Simulation summary

PBEsol on HSE06 bands+SOC run on trigonal ordered In0.5Ga0.5P (P3m1), uniaxial [0001] strain of +2.4% finished: electron mobility at 300 K (mean over directions) = 2765 cm²/(V s), electron mobility at 300 K (along the stress) = 2817 cm²/(V s), electron mobility at 300 K (across the stress, on average) = 2739 cm²/(V s), hole mobility at 300 K (mean over directions) = 178.0 cm²/(V s), hole mobility at 300 K (along the stress) = 97.90 cm²/(V s), hole mobility at 300 K (across the stress, on average) = 218.0 cm²/(V s) [experiment: In0.5Ga0.5P (alloy, F-43m): electron mobility 3000 cm²/(V s) (2e+15 carriers per cm³, 300 K, n-type, undoped), hole mobility 40 cm²/(V s) (1e+18 carriers per cm³, 300 K, p-type, Zn-doped)]
PBEsol on HSE06 bands+SOC run on rhombohedral GaBP2 (R3m), ε_biax = +3% in the (0001) plane finished: electron mobility at 300 K (mean over directions) = 229.5 cm²/(V s), electron mobility at 300 K (in the strained plane, on average) = 245.6 cm²/(V s), electron mobility at 300 K (normal to the strained plane) = 197.4 cm²/(V s), hole mobility at 300 K (mean over directions) = 429.0 cm²/(V s), hole mobility at 300 K (in the strained plane, on average) = 537.1 cm²/(V s), hole mobility at 300 K (normal to the strained plane) = 212.8 cm²/(V s)
PBEsol on HSE06 bands+SOC run on cubic CsAu (Pm-3m), ε_biax = -0.5% in the (001) plane finished: electron mobility at 300 K (mean over directions) = 172.1 cm²/(V s), electron mobility at 300 K (in the strained plane, on average) = 167.6 cm²/(V s), electron mobility at 300 K (normal to the strained plane) = 181.2 cm²/(V s), hole mobility at 300 K (mean over directions) = 409.6 cm²/(V s), hole mobility at 300 K (in the strained plane, on average) = 411.7 cm²/(V s), hole mobility at 300 K (normal to the strained plane) = 405.6 cm²/(V s)
PBEsol on HSE06 bands+SOC run on tetragonal ordered AlP0.5As0.5 (P-4m2), ε_biax = +3% in the (001) plane (remark: doubtful) finished: electron mobility at 300 K (mean over directions) = 426.7 cm²/(V s), electron mobility at 300 K (in the strained plane, on average) = 526.2 cm²/(V s), electron mobility at 300 K (normal to the strained plane) = 227.8 cm²/(V s), hole mobility at 300 K (mean over directions) = 338.0 cm²/(V s), hole mobility at 300 K (normal to the strained plane) = 492.6 cm²/(V s)
PBEsol on HSE06 bands+SOC run on ZnO, ε_biax = +3.6% in the (0001) plane finished: electron mobility at 300 K (mean over directions) = 277.2 cm²/(V s), electron mobility at 300 K (in the strained plane, on average) = 316.5 cm²/(V s), electron mobility at 300 K (normal to the strained plane) = 198.4 cm²/(V s) [experiment: unstrained ZnO (wurtzite, P63mc): electron mobility 200 cm²/(V s) (bulk)]
PBEsol on HSE06 bands+SOC run on rhombohedral ordered Sc0.5In0.5N (R-3m), ε_biax = -2.4% in the (10-10) plane finished: electron mobility at 300 K (mean over directions) = 123.2 cm²/(V s), electron mobility at 300 K (in the strained plane, on average) = 133.2 cm²/(V s), electron mobility at 300 K (normal to the strained plane) = 103.1 cm²/(V s), hole mobility at 300 K (mean over directions) = 184.2 cm²/(V s), hole mobility at 300 K (in the strained plane, on average) = 214.2 cm²/(V s), hole mobility at 300 K (normal to the strained plane) = 124.3 cm²/(V s)
PBEsol on HSE06 bands+SOC run on AlSb finished: electron mobility at 300 K (mean over directions) = 342.8 cm²/(V s), electron mobility at 300 K (along the stress) = 342.8 cm²/(V s), electron mobility at 300 K (across the stress, on average) = 342.8 cm²/(V s), hole mobility at 300 K (mean over directions) = 464.6 cm²/(V s), hole mobility at 300 K (along the stress) = 464.6 cm²/(V s), hole mobility at 300 K (across the stress, on average) = 464.6 cm²/(V s) [experiment: electron mobility 200 cm²/(V s) (298 K), hole mobility 400 cm²/(V s) (zincblende, 300 K)]
PBEsol on HSE06 bands+SOC run on YSeH (P-6m2), +1.6% uniaxial strain along [11-20] finished: electron mobility at 300 K (mean over directions) = 361.9 cm²/(V s), electron mobility at 300 K (along the stress) = 437.1 cm²/(V s), electron mobility at 300 K (across the stress, on average) = 324.3 cm²/(V s), hole mobility at 300 K (mean over directions) = 426.7 cm²/(V s), hole mobility at 300 K (along the stress) = 565.4 cm²/(V s), hole mobility at 300 K (across the stress, on average) = 357.4 cm²/(V s)